First-principles data

DFT-PBEsol gives As2 Ir2 La1 [P4/nmm] a shear modulus of 64 GPa and a Young's modulus of 171 GPa.

DFT-r2SCAN predicts that an Ag2 Ge1 S4 Sr1(001) slab [I4̄2m] has a surface energy of 0.4 J/m2.

r2SCAN+U gives α-Cu₃V₂O₈ a lowest optical vibration at Γ of 64 cm⁻¹.

r2SCAN+rVV10 gives Cd1 Mg1 P4 Sn2 [I4̄] a shear modulus of 30 GPa and a Young's modulus of 78 GPa.

DFT-PBEsol predicts that a Co1 Fe1 Sn2(100) slab [P2/m] has a work function of 4.1 eV.

DFT-HSE06 gives Ag2 Cd1 S2 Se2 Si1 [C2] a calculated band gap of 1.7 eV.

DFT-r2SCAN predicts that Bi1 Cl2 Nd1 O2 [P4/nmm] has an energy of formation of -2.4 eV/atom.

Boltzmann equation in r2SCAN+U gives Ba2 Cu3 Gd1 O6 [P4/mmm] a share of the lattice thermal conductivity that is tunnelling between modes at 300 K by the Boltzmann equation in r2SCAN+U of 7.32 % and a mean width of the phonons, as a share of their frequency, at 300 K by the Boltzmann equation in r2SCAN+U of 3.16 %.